Simulation summary

V4Mn5Si (space group P4/mmm) / r2SCAN / magnetic moment on the silicon atom -0.12 μB
Sr6PtZn2 (space group P21/c) / r2SCAN / magnetic moment on the zinc atom 0.09 μB
CaLa2Ni8Pt (space group R-3m) / r2SCAN / magnetic moment on the calcium atom -0.04 μB / magnetic moment on the lanthanum atom -0.07 μB
LaFe6Al6 (space group Immm) / r2SCAN / magnetic moment on the lanthanum atom -0.16 μB